Simulation summary

FeZrSi2 (Cmce) by DFT (r2SCAN) -> D_calc 5.88 g/cm3, signed distance to the hull of all other phases (positive above) 32 meV atom⁻¹, cohesion energy 5.53 eV atom⁻¹, density of states at the Fermi level 0.46 per eV per atom